Computed values

formula & symmetry & system & functional & remark & result & observed \\
\hline
Zr3MoSi2 & Pmc21 & - & r2SCAN & - & electronic DOS in a window of about ±0.4 eV centered on the Fermi energy 0.659 states/eV per atom & - \\
Al4HfZr2C6 & R-3m & - & PET-OMAD-S (machine-learned potential) & - & second-order elastic constant C44 130.3 GPa; Poisson's ratio from the Hill-averaged bulk and shear moduli 0.226; polycrystalline longitudinal elastic wave velocity v_l 7.937 km s⁻¹; v_t (polycrystal) 4.722 km s⁻¹; Debye temperature derived from elastic moduli 680.9 K & - \\
LiYMo3O8 & P3m1 & - & SCAN & - & computed widest band gap in the vicinity of the Fermi level 1.623 eV; computed HOMO-LUMO gap 1.623 eV & - \\
RhCoNiAl3 & P3m1 & - & OFR2 & - & net magnetization 0.20 μ_B/atom & - \\
Zn2SiO4-V & Imma & Cu on the Si site, 1 in 4 & HSE06 & doubtful: it includes the strain energy of another functional's geometry & ΔE_sub 10.18 eV & - \\
IrPdCoNiSi2 & Pmm2 & - & PBEsol+SOC & doubtful: it includes the strain energy of another functional's geometry & energy of mixing ΔE_mix (reference states: IrPdNi2Si2 and IrPdCo2Si2, both in space group P4mm) -0.266 meV/atom & - \\
K2AuCoO4 & Amm2 & (010) surface, 6.6 Å film & r2SCAN & - & ionization potential (IP) 3.41 eV & - \\
Zr2PtGe(010) slab & P21/m & 7.8 Å film & HISS & - & computed energy band gap 0.00 eV & - \\
K2NiF4-type Ca2SiO4 & - & Ni on the Ca site, 10% Ni & r2SCAN & - & net spin magnetic moment per cell 2 Bohr magnetons; maximum local spin moment 1.672 Bohr magnetons & - \\
Pd2Te3 & C2/m & - & PET-OMat-S (machine-learned potential) & - & V/N 24.5 Å³ per atom & - \\
LaSF & P-6m2 & O on the F site, 1 in 18 & MS1 & doubtful: it includes the strain energy of another functional's geometry & ΔE_sub 2.60 eV & - \\
β-AgGaO2(100) slab & - & 13.6 Å film & HSE06 & - & computed energy band gap 1.42 eV & bulk AgGaO2 (β, cristobalite structure, Pna21): band gap 2.18 eV \\
Cd3ZnSe2Te2 & Pmm2 & neutral antisite Cd on the Zn sublattice, 32-atom cell & HSE06 & - & average outward relaxation of the first-neighbor shell around the defect 0.140 Å; maximum change in position of a host atom 0.157 Å & - \\
BaSr2Fe2Si4O14 & C2 & - & optPBE-vdW & - & net magnetization 0.35 μ_B/atom & - \\
Nb3MoN4 & Amm2 & C substituting for N (next to 1 Mo and 5 Nb), 25% C & SOGGA & - & electronic DOS in a window of about ±0.4 eV centered on the Fermi energy 0.175 states/eV per atom & - \\
In2Ga2B4AsP7 & P1 & - & MACE-MPA-0+D3(BJ) (machine-learned potential) & - & V/N 16.5 Å³ per atom & - \\
Nb3Ge2 & P4/mbm & - & mBEEF & doubtful: it includes the strain energy of another functional's geometry & formation energy -0.49 eV atom⁻¹ & - \\
2H-SiC & - & - & TPSS & - & photon energy at which the absorption coefficient reaches 10 μm⁻¹ 4.803 eV; optical reflectance for 589 nm light 22.12 %; refractive index n (λ = 589 nm) 2.776; absorption index k at 589 nm 0.000; refractive index n (λ = 193 nm) 3.728; absorption index k at 193 nm 2.182 & refractive index 2.6686 (2H, at 500 nm) \\
W3Ni2N & P4132 & C on the N site, 1 in 4 & PBEsol & - & ΔE_sub 1.03 eV & - \\
Mg3Pd12Al & P4/mmm & - & r2SCAN & - & length of lattice vector a 3.932 Å; unit-cell edge length c 15.54 Å & - \\
FeAl3Si2 & Pbcn & Zn substituting for Al (10-fold site), 1 in 12 & HSEsol & - & electronic DOS in a window of about ±0.4 eV centered on the Fermi energy 0.210 states/eV per atom & - \\
pyrite-type PbO2 & - & Nb on the Pb site, 1 in 16 & HSE06 & doubtful: it includes the strain energy of another functional's geometry & ΔE_sub -7.26 eV & - \\
ZrPtIn & F-43m & - & PBEsol & - & V/N 21.5 Å³ per atom & - \\
ZrRh2Cu & P4/mmm & Zn on the Cu site, 1 in 8 & PET-OMAD-S (machine-learned potential) & - & ΔE_sub -0.53 eV & - \\
RuIn3(100) slab & P42/mnm & 14.0 Å film & vdW-DF3-opt2 & doubtful: it includes the strain energy of another functional's geometry & surface energy 1.50 J m⁻² & - \\
Bi2Se2Te & R3m & 2D form, 2 layers & TASK & doubtful & electron affinity (EA) 3.91 eV & - \\
Sr4P2ClBr & P2/m & - & r2SCAN & - & K_0 33 GPa & - \\
Cr3Si-type V3Ge & - & - & r2SCAN & - & length of lattice vector a 4.736 Å & a = 4.769 Å (beta-W type (A15), X-ray diffraction) \\
RhCo3N & Pm-3m & - & HSE06 & - & maximum local spin moment 2.098 Bohr magnetons & - \\
alpha-Nb2C & Pnma & Ge on the C site, 1 in 8 & AM05 & doubtful: it includes the strain energy of another functional's geometry & ΔE_sub 3.57 eV & - \\
Ca3GeN3 & R-3 & - & LC-ωPBE & - & computed widest band gap in the vicinity of the Fermi level 5.678 eV; computed HOMO-LUMO gap 5.678 eV & - \\
MgZn5S5Se & P3m1 & neutral missing S atom (site 3 of 5), 36-atom cell & MN15 & - & computed widest band gap in the vicinity of the Fermi level 3.967 eV; computed HOMO-LUMO gap 3.967 eV & - \\